First-principles data

Calculations on In2Au2Sn (space group P21/m) with BEEF-vdW (remark: doubtful: it includes the strain energy of another functional's geometry) yield a formation energy of -0.10 eV/atom.
With DFT-LDA, we obtain for CaSc₄Ni₅ (space group P4/mmm) (remark: doubtful: it includes the strain energy of another functional's geometry) a formation energy of -0.39 eV/atom.
With DFT (r2SCAN), we obtain for Ru₃RhAl₄ (space group P4/mmm) a formation energy of -0.85 eV/atom.
With PET-MAD-S 1.6 (machine-learned potential), we obtain for VHfTaC₃ (space group I4mm) a formation energy of -0.76 eV/atom.
Calculations on Ta2Mo2C3 (space group C2/m) with OFR2 (remark: doubtful: it includes the strain energy of another functional's geometry) yield a formation energy of -0.44 eV/atom.
Calculations on SrCaScAgTe4 (space group P2/m) with optB88-vdW yield a formation energy of -1.28 eV/atom.
Calculations on NbV5C4 (space group P4/m) with DFT (r2SCAN) yield a formation energy of -0.35 eV/atom.
With hybrid DFT (HSE06), we obtain for InGaP2 (space group Cmmm) a formation energy of -0.34 eV/atom.
Calculations on epsilon1-Cu3Ge (space group Pmmn) with DFT (r2SCAN) yield a formation energy of 0.01 eV/atom.
Calculations on Fr₂TlRhF₆ (space group Fm3̄m) with DFT (PBEsol) yield a formation energy of -2.12 eV/atom.
With DFT (r2SCAN), we obtain for Mo₁₀B₄AsP (space group I422) a formation energy of -0.37 eV/atom.
With SevenNet-l3i5+D3(BJ) (machine-learned potential), we obtain for Cu₄LaSb₃O₄S₂Se₂ (space group I4mm) a formation energy of -1.06 eV/atom.
With TM, we obtain for SrNi₂Zn₃ (space group Cmcm) (remark: doubtful: it includes the strain energy of another functional's geometry) a formation energy of -0.20 eV/atom.
Calculations on LaSe2 (space group Immm) with DFT (PBEsol) yield a formation energy of -1.69 eV/atom.
Calculations on Ti₂NbCN₂ (space group I4/mmm) with PET-MAD-S 1.6 (machine-learned potential) yield a formation energy of -1.51 eV/atom.
Calculations on MgZn₂O₃ (space group P3̄m1) with DFT (PBEsol) yield a formation energy of -1.83 eV/atom.